Simulation summary

crystal; system; theory; distance between Ta and its nearest neighbor Ge in the -1 charge state [Å]; off-centre displacement of the Ta atom at charge -1 [Å]
germanium (Ge); tantalum on a lattice site; DFT (r2SCAN); 2.50; 0.06